* RaSrO$_{4}$ in #12, at 12 GPa: DFT (r2SCAN) calculated lowest direct bandgap 3.245 eV
* CaIn2SiO6 in Cc, at 2 GPa: hybrid DFT (HSE06) calculated lowest direct bandgap 3.853 eV
* C$_{2}$H$_{12}$N$_{12}$O$_{4}$ in #15, at 4 GPa: r2SCAN+D3(BJ) calculated lowest direct bandgap 2.190 eV
* chalcopyrite ZnSiAs$_{2}$: hybrid DFT (HSE06) calculated lowest direct bandgap 1.819 eV, hole effective mass (harmonic mean over directions) 0.210 m_0; vs measured: smallest direct gap = 2.12 eV (300 K, reflectance spectra)
* AgNa$_{2}$VSe$_{4}$ in #121: N12-SX calculated lowest direct bandgap 1.442 eV
* Li₂CaMgI₆ in R3: DD-RSH-CAM calculated lowest direct bandgap 5.315 eV
* GaInO$_{3}$ in #10: GAM calculated lowest direct bandgap 0.547 eV; vs measured: GaInO3 (β-Ga2O3 type, C2/m): band gap = 3.3 eV (approximate)
* CuAl$_{3}$As$_{2}$Te$_{2}$ in #115: SCAN+rVV10 calculated lowest direct bandgap 0.991 eV
* ordered MgSnS$_{0.5}$Te$_{1.5}$ in #99: hybrid DFT (HSE06) calculated lowest direct bandgap 0.427 eV, median energy of optical excitations 2.092 eV
* AlSnO$_{3}$ in #162: hybrid DFT (HSE06) calculated lowest direct bandgap 3.468 eV
* In$_{4}$Ga$_{2}$P$_{5}$As in #156: PBEsol0 calculated lowest direct bandgap 1.526 eV
* HfSn$_{4}$Se$_{10}$ in #164: HSE06+D3 calculated lowest direct bandgap 1.716 eV
* Li$_{2}$TlGaSe$_{4}$ in #121: r2SCAN0 calculated lowest direct bandgap 2.400 eV
* ordered Sn$_{0.125}$Ge$_{0.125}$Si$_{0.75}$ in #82: WC calculated lowest direct bandgap 0.471 eV
* Ge$_{2}$Sn$_{4}$Se$_{5}$Te in #156: DFT (r2SCAN) calculated lowest direct bandgap 0.387 eV
* K$_{2}$Al$_{3}$ in #139, on the lattice of K2In3: hybrid DFT (HSE06) calculated lowest direct bandgap 0.526 eV